DFT results

Si2Bi2O (I4/mmm, tetragonal); GGA-PBE; lowest optical phonon at the zone centre (negative if imaginary): 56.40 cm⁻¹
K3TaO8 (I-42m), -0.75% biaxial strain in the (001) plane; r²SCAN+D3(BJ)-ATM; lowest optical phonon at the zone centre (negative if imaginary): 45.97 cm⁻¹; mean electronic relative permittivity: 2.642; long-wavelength refractive index (mean over directions): 1.625; birefringence (extraordinary less ordinary index): 0.023
LiAuAgAl (F-43m, cubic); PET-OMat-S (machine-learned potential); lowest optical phonon at the zone centre (negative if imaginary): 113.7 cm⁻¹
ordered In0.75Ga0.25P0.25Sb0.5As0.25 (Pmm2, orthorhombic), -3% [001] uniaxial strain; PET-OMat-S (machine-learned potential); lowest optical phonon at the zone centre (negative if imaginary): 43.86 cm⁻¹